Q: What does HSEsol give for the (101) surface plane of K$_2$SCl$_4$Br$_2$ in I4/m (11.3 Å thick)?
A: The ionization potential is 6.7 eV.

Task: estimate the HISS+SOC result for a slab cut parallel to the (100) plane of NbNaK$_2$Se$_4$ (ca. 12 Å thick, in the ordered crystal's own setting, outermost Se sites occupied by S).
Answer: ionization potential 6.3 eV

Q: What does PBEsol+D3(BJ) give for the (100) surface plane of MgRb$_2$Cl$_2$Br$_2$ in I4/mmm (12.5 Å thick)?
A: The ionization potential is 5.6 eV.

Q: What does DFT-LDA give for the (100) surface plane of stannite HgCu$_2$SiTe$_4$ in I-42m (15.2 Å thick)?
A: The ionization potential is 4.6 eV.

Q: What does r²SCAN+SOC give for the (11-20) surface plane of TiTa$_2$SiC$_4$ in P3m1 (4.9 Å thick)?
A: The ionization potential is 4.3 eV.

Task: estimate the TASK result for the (010) surface plane of β-SrHN (7.8 Å thick).
Answer: ionization potential 2.6 eV

Task: estimate the r²SCAN+rVV10 result for the (110) surface of Ra2PbTeO6 in Fm-3m (6.2 Å film).
Answer: ionization potential 5.3 eV

Q: What does HISS give for a slab cut parallel to the (010) plane of iron(II) pyrophosphate (with a thickness of about 12 Å) (remark: doubtful)?
A: The ionization potential is 7.0 eV.

Task: estimate the N12-SX result for the (100) surface plane of Zn$_2$HgSSe$_2$ in I-4m2 (6.0 Å thick).
Answer: ionization potential 5.7 eV

Q: What does r2SCAN meta-GGA give for the (100) surface plane of CoPTe in Pca2$_1$ (8.7 Å thick)?
A: The ionization potential is 4.7 eV.

Q: What does TASK give for the (100) surface plane of SnSrLi$_2$Se$_4$ in I-42m (7.0 Å thick)?
A: The ionization potential is 6.7 eV.

Q: What does HSE06 hybrid DFT give for the (11-20) surface plane of ordered Mg$_{0.25}$Hg$_{0.25}$Zn$_{0.5}$Te in P3m1 (11.0 Å thick)?
A: The ionization potential is 5.7 eV.

Task: estimate the HSE06+D3 result for a sheet of As2SSe2 in R-3m (2 layers).
Answer: ionization potential 5.5 eV

Q: What does DFT (PBEsol) give for the (110) surface of KBaSb in F-43m (17.3 Å film)?
A: The ionization potential is 3.1 eV.

Task: estimate the rev-vdW-DF2 result for a sheet of TiSe2 in P-3c1 (1 layer).
Answer: ionization potential 5.6 eV

Q: What does DFT (PBEsol) give for a slab cut parallel to the (11-20) plane of ZnBeS$_2$ (thickness ≈ 7 Å, indexed as {110} in the underlying cubic cell, Se substituted for the outermost S)?
A: The ionization potential is 6.2 eV.

Q: What does SCAN+rVV10 give for the (010) surface plane of Sn$_2$PbTe$_3$ in Immm (15.9 Å thick)?
A: The ionization potential is 4.3 eV.

Q: What does optB86b-vdW give for the (001) surface plane of yttrium disulfide in P2$_1$/c (15.4 Å thick)?
A: The ionization potential is 5.3 eV.

Task: estimate the r²SCAN+D3(BJ) result for a sheet of Zr4S7Se in Cm (3 layers).
Answer: ionization potential 6.6 eV

Q: What does r2SCAN meta-GGA give for an isolated sheet of scandium sesquiselenide?
A: The ionization potential is 6.7 eV.

Task: estimate the HISS result for the (010) surface of Cd3Zn2Te5 in Cm (8.9 Å film).
Answer: ionization potential 6.0 eV

Q: What does HSE12 give for the (100) surface plane of CdAg$_2$SiS$_4$ in I-42m (11.0 Å thick)?
A: The ionization potential is 7.0 eV.

Task: estimate the r2SCAN meta-GGA result for the (100) surface plane of Ga$_2$CuAsSe$_2$ in Cmc2$_1$ (11.9 Å thick).
Answer: ionization potential 4.7 eV

In experiments on SnO2 (P42/mnm), the ionisation energy is 7.9 eV.
Q: What does DFT-LDA give for the (100) surface plane of stannic oxide in Pnma (9.2 Å thick)?
A: The ionization potential is 7.3 eV.